Calculated properties

CsGaPH (space group P3m1, No. 156)
functional: PBEsol
remark: without LO-TO splitting
highest-frequency Γ mode without LO–TO splitting: 1634 cm⁻¹